First-principles data

Crystal; System; Functional; Remark; Result
reaction CH2CH(a) → C2H2(a) + H(a) on PtSi(011), Si termination, b < a < c axis convention; -; rev-vdW-DF2; not checked against measurements; reaction energy (each species adsorbed separately) -0.04 eV
adsorbate-free Si(100) with p(2×2) dimer buckling; reaction Si2H6 → SiH3* + SiH3*, 1.18 nm² supercell; optB88-vdW//r2SCAN+rVV10; not checked against measurements; reaction energy (from the separated reactants to the adsorbed products) -2.48 eV